First-principles data

With DFT-r2SCAN, we obtain for K5Tl3O [Cmcm, no. 63] a K 3p orbital occupancy per atom of 5.9, a potassium 3p band centre (filled states only, valence band top at zero) of -15.24 eV, a Tl 6s orbital occupancy per atom of 1.5, a thallium 6s band centre (filled states only, valence band top at zero) of -5.82 eV, a Tl 6p orbital occupancy per atom of 2.0 and a thallium 6p band centre (filled states only, valence band top at zero) of -1.35 eV.
Calculations on Ra2PaP3 [C2/m, no. 12] with r²SCAN+rVV10 yield a Pa 6d orbital occupancy per atom of 2.9, a Pa 5f orbital occupancy per atom of 1.6, a protactinium 5f band centre (filled states only, valence band top at zero) of -0.77 eV, a P 3p orbital occupancy per atom of 4.2 and a phosphorus 3p band centre (filled states only, valence band top at zero) of -1.35 eV.
Calculations on V5S6 [P-31c, no. 163] with DFT-r2SCAN yield a V 3d orbital occupancy per atom of 3.8, a band center ε_3d − EF of occupied V states of -1.98 eV, a S 3p orbital occupancy per atom of 4.7 and a band center ε_3p − EF of occupied S states of -4.23 eV.
Calculations on Bi3Te2Se [P-3m1, no. 164] with r²SCAN+rVV10 yield a Bi 6s orbital occupancy per atom of 1.9, a band center ε_6s − EF of occupied Bi states of -11.21 eV, a Bi 6p orbital occupancy per atom of 2.7, a Te 5s orbital occupancy per atom of 1.9, a band center ε_5s − EF of occupied Te states of -11.50 eV and a Te 5p orbital occupancy per atom of 4.4.
With r²SCAN+rVV10, we obtain for C30H26MnN4O4S2 [P-1] a N 2p orbital occupancy per atom of 3.4, a nitrogen 2p band centre (filled states only, valence band top at zero) of -5.65 eV, a H 1s orbital occupancy per atom of 0.6, a hydrogen 1s band centre (filled states only, valence band top at zero) of -6.97 eV, a Mn 3d orbital occupancy per atom of 5.2 and a manganese 3d band centre (filled states only, valence band top at zero) of -2.08 eV.
With r²SCAN+U, we obtain for Li2Mn(CO3)(PO4) [P21/m, no. 11] an O 2p orbital occupancy per atom of 5.0 and an oxygen 2p band centre (filled states only, valence band top at zero) of -3.84 eV.
With DFT-r2SCAN, we obtain for Sr(AsF3)(AsF6)2 [P212121, no. 19] an As 4s orbital occupancy per atom of 0.9, an arsenic 4s band centre (filled states only, valence band top at zero) of -7.09 eV, an As 4p orbital occupancy per atom of 1.0, an arsenic 4p band centre (filled states only, valence band top at zero) of -4.29 eV, a F 2p orbital occupancy per atom of 5.6 and a fluorine 2p band centre (filled states only, valence band top at zero) of -2.26 eV.
With DFT-r2SCAN, we obtain for In7Sn5Bi [Cm] an In 5s orbital occupancy per atom of 1.3, a band center ε_5s − EF of occupied In states of -4.90 eV, an In 5p orbital occupancy per atom of 1.8, a band center ε_5p − EF of occupied In states of -3.58 eV, a Sn 5s orbital occupancy per atom of 1.5 and a band center ε_5s − EF of occupied Sn states of -6.87 eV.
With DFT-r2SCAN, we obtain for Mn2N [Cmcm] a Mn 3d orbital occupancy per atom of 5.4, a band center ε_3d − EF of occupied Mn states of -3.35 eV, a N 2p orbital occupancy per atom of 4.4 and a band center ε_2p − EF of occupied N states of -4.85 eV.
Calculations on CaCoHf2N4 [Cmcm, no. 63] with DFT-r2SCAN yield a Co 3d orbital occupancy per atom of 7.4, a cobalt 3d band centre (filled states only, valence band top at zero) of -2.96 eV, a Hf 5d orbital occupancy per atom of 2.1, a hafnium 5d band centre (filled states only, valence band top at zero) of -4.03 eV, a N 2p orbital occupancy per atom of 4.3 and a nitrogen 2p band centre (filled states only, valence band top at zero) of -3.72 eV.
With DFT-r2SCAN, we obtain for CrRu2Ir5 [Fmm2, no. 42] a Cr 3d orbital occupancy per atom of 5.0, a band center ε_3d − EF of occupied Cr states of -2.53 eV, a Ru 4d orbital occupancy per atom of 7.2, a band center ε_4d − EF of occupied Ru states of -3.48 eV, an Ir 5d orbital occupancy per atom of 7.8 and a band center ε_5d − EF of occupied Ir states of -4.08 eV.
With DFT-r2SCAN, we obtain for Ac2TiP2N6 [R-3m, no. 166] a P 3p orbital occupancy per atom of 1.6, a phosphorus 3p band centre (filled states only, valence band top at zero) of -5.85 eV, a N 2p orbital occupancy per atom of 4.1 and a nitrogen 2p band centre (filled states only, valence band top at zero) of -3.29 eV.
Calculations on SrPd3Ge2 [Imma, no. 74] with DFT-r2SCAN yield a Pd 4d orbital occupancy per atom of 9.4, a band center ε_4d − EF of occupied Pd states of -3.63 eV, a Ge 4s orbital occupancy per atom of 1.4, a band center ε_4s − EF of occupied Ge states of -9.45 eV, a Ge 4p orbital occupancy per atom of 3.0 and a band center ε_4p − EF of occupied Ge states of -3.85 eV.
Calculations on Ca2TiO(PO4)2 [Cc, no. 9] with DFT-r2SCAN yield a Ti 3d orbital occupancy per atom of 1.9, a titanium 3d band centre (filled states only, valence band top at zero) of -3.23 eV, a P 3p orbital occupancy per atom of 1.0, a phosphorus 3p band centre (filled states only, valence band top at zero) of -4.99 eV, an O 2p orbital occupancy per atom of 5.1 and an oxygen 2p band centre (filled states only, valence band top at zero) of -2.62 eV.
With r²SCAN+rVV10, we obtain for C18H14CuN8O8S2 [P-1, no. 2] a N 2p orbital occupancy per atom of 3.5, a nitrogen 2p band centre (filled states only, valence band top at zero) of -5.63 eV, a H 1s orbital occupancy per atom of 0.6, a hydrogen 1s band centre (filled states only, valence band top at zero) of -7.37 eV, a S 3p orbital occupancy per atom of 3.7 and a sulfur 3p band centre (filled states only, valence band top at zero) of -3.91 eV.
Calculations on KBiGeS4 [P21/c, no. 14] with r²SCAN+rVV10 yield a K 3p orbital occupancy per atom of 6.0, a potassium 3p band centre (filled states only, valence band top at zero) of -12.84 eV, a Bi 6s orbital occupancy per atom of 2.0, a bismuth 6s band centre (filled states only, valence band top at zero) of -9.55 eV, a Bi 6p orbital occupancy per atom of 2.1 and a Ge 4s orbital occupancy per atom of 1.2.
Calculations on Ca4AlP [P2/c, no. 13] with DFT-r2SCAN yield an Al 3p orbital occupancy per atom of 3.9, a band center ε_3p − EF of occupied Al states of -0.77 eV, a P 3p orbital occupancy per atom of 5.0 and a band center ε_3p − EF of occupied P states of -2.51 eV.
Calculations on SrCo3O6 [C2/m, no. 12] with r²SCAN+U yield a Co 3d orbital occupancy per atom of 7.1, a cobalt 3d band centre (filled states only, valence band top at zero) of -2.41 eV, an O 2p orbital occupancy per atom of 5.0 and an oxygen 2p band centre (filled states only, valence band top at zero) of -3.12 eV.
With DFT-r2SCAN, we obtain for La2Ni2Zn15 [R-3m, no. 166] a Zn 3d orbital occupancy per atom of 10 and a band center ε_3d − EF of occupied Zn states of -7.57 eV.
Calculations on PrNi9In2 [P4/mbm] with DFT-r2SCAN yield a Pr 5d orbital occupancy per atom of 2.5, a band center ε_5d − EF of occupied Pr states of -2.80 eV, a Ni 3d orbital occupancy per atom of 8.8, a band center ε_3d − EF of occupied Ni states of -2.06 eV, an In 5s orbital occupancy per atom of 1.2 and a band center ε_5s − EF of occupied In states of -6.66 eV.
With r²SCAN+U, we obtain for Ag2PuCl6 [P42/mnm, no. 136] an Ag 4d orbital occupancy per atom of 9.9, a silver 4d band centre (filled states only, valence band top at zero) of -1.86 eV, a Pu 6d orbital occupancy per atom of 2.1, a Pu 5f orbital occupancy per atom of 4.9, a plutonium 5f band centre (filled states only, valence band top at zero) of -2.36 eV and a Cl 3p orbital occupancy per atom of 5.4.
Calculations on BiAs2S4 [P1, no. 1] with r²SCAN+rVV10 yield a Bi 6s orbital occupancy per atom of 1.9, a bismuth 6s band centre (filled states only, valence band top at zero) of -10.39 eV, a Bi 6p orbital occupancy per atom of 2.2, an As 4s orbital occupancy per atom of 1.8, an arsenic 4s band centre (filled states only, valence band top at zero) of -10.20 eV and an As 4p orbital occupancy per atom of 2.8.
With r²SCAN+rVV10, we obtain for C12H21N2NaS [P-1, no. 2] a S 3p orbital occupancy per atom of 4.6 and a sulfur 3p band centre (filled states only, valence band top at zero) of -1.34 eV.
Calculations on BaMgBe2(BO3)2F2 [P-3c1, no. 165] with DFT-r2SCAN yield a F 2p orbital occupancy per atom of 5.7 and a fluorine 2p band centre (filled states only, valence band top at zero) of -3.22 eV.
Calculations on LiPSeS2 [C2/m, no. 12] with DFT-r2SCAN yield a P 3p orbital occupancy per atom of 2.9, a Se 4p orbital occupancy per atom of 4.2, a selenium 4p band centre (filled states only, valence band top at zero) of -2.82 eV, a S 3p orbital occupancy per atom of 4.7 and a sulfur 3p band centre (filled states only, valence band top at zero) of -2.25 eV.
With r²SCAN+rVV10, we obtain for Tl3GeF7 [Cm, no. 8] a Ge 4p orbital occupancy per atom of 0.7, a germanium 4p band centre (filled states only, valence band top at zero) of -5.69 eV, a F 2p orbital occupancy per atom of 5.6 and a fluorine 2p band centre (filled states only, valence band top at zero) of -3.53 eV.
Calculations on In3VO7 [Cmcm] with DFT-r2SCAN yield an O 2p orbital occupancy per atom of 4.9 and an oxygen 2p band centre (filled states only, valence band top at zero) of -2.36 eV.
Calculations on SrCuAuGe2 [I-4m2, no. 119] with DFT-r2SCAN yield a Ge 4p orbital occupancy per atom of 3.4 and a band center ε_4p − EF of occupied Ge states of -3.07 eV.
Calculations on Cu2CoTi3(PO4)6 [P1, no. 1] with r²SCAN+U yield a Cu 3d orbital occupancy per atom of 9.2, a copper 3d band centre (filled states only, valence band top at zero) of -4.84 eV, a Co 3d orbital occupancy per atom of 7.1, a cobalt 3d band centre (filled states only, valence band top at zero) of -2.23 eV, a Ti 3d orbital occupancy per atom of 1.9 and a titanium 3d band centre (filled states only, valence band top at zero) of -5.38 eV.
With DFT-r2SCAN, we obtain for Cu5GaSi [Cmcm, no. 63] a Cu 3d orbital occupancy per atom of 9.7, a band center ε_3d − EF of occupied Cu states of -3.76 eV, a Ga 4s orbital occupancy per atom of 1.4, a band center ε_4s − EF of occupied Ga states of -7.24 eV, a Ga 4p orbital occupancy per atom of 2.8 and a band center ε_4p − EF of occupied Ga states of -4.00 eV.
Calculations on Cd2CoBr6 [P-31m] with r²SCAN+U+rVV10 yield a Cd 4d orbital occupancy per atom of 10, a cadmium 4d band centre (filled states only, valence band top at zero) of -7.04 eV, a Co 3d orbital occupancy per atom of 7.3, a cobalt 3d band centre (filled states only, valence band top at zero) of -3.20 eV, a Br 4p orbital occupancy per atom of 5.6 and a bromine 4p band centre (filled states only, valence band top at zero) of -1.56 eV.
With DFT-r2SCAN, we obtain for CdHPO3 (cadmium phosphite) [R-3, no. 148] an O 2p orbital occupancy per atom of 5.1 and an oxygen 2p band centre (filled states only, valence band top at zero) of -2.57 eV.